Calculated properties

With optB88-vdW, we obtain for TiSnSe4 [Pmn21] a heat of formation of -0.74 eV per atom.
With SevenNet-0+D3(BJ) (machine-learned potential), we obtain for Hf4ZrS10 [C2/m] a heat of formation of -1.68 eV per atom.
Calculations on HfMoN<sub>2</sub>O<sub>2</sub> [C2/m, #12] with DFT (PBEsol) yield a heat of formation of -1.69 eV per atom.
With DFT (LDA), we obtain for a sheet of SnGeBi4Se8 a heat of formation of -0.25 eV per atom.
With DFT (PBEsol), we obtain for Cd<sub>12</sub>Se<sub>9</sub>Te<sub>2</sub>S [Cm, #8] a heat of formation of -0.53 eV per atom.
Calculations on B4 MgO with MS2 (remark: doubtful: it includes the strain energy of another functional's geometry) yield a heat of formation of -2.79 eV per atom. Measurements on MgO (NaCl type, Fm-3m) find a formation enthalpy of -601.7 kJ/mol (298 K).
With DFT (PBE), we obtain for VCoSi [Pnma] a heat of formation of -0.60 eV per atom.
Calculations on Hf<sub>3</sub>S<sub>5</sub>Te [R3, #146] with DFT (LDA) (remark: doubtful: it includes the strain energy of another functional's geometry) yield a heat of formation of -1.53 eV per atom.